Cu2InGaTe4 [I-4], +0.75% biaxial strain in the (110) plane / MACE-MPA-0 (machine-learned potential) / strain energy Es: 0.896 meV atom⁻¹ / average of the two in-plane principal stresses (tension taken as positive): 0.638 GPa